(100)-oriented Te2SeO7 surface (Pmn2_1, orthorhombic), terminated by O (out of TeO), with Te (out of TeO), O, SeO3, O, TeO, TeO and O beneath, from the bulk band edges by hybrid DFT (HSE06) => VBM depth below vacuum 7.64 eV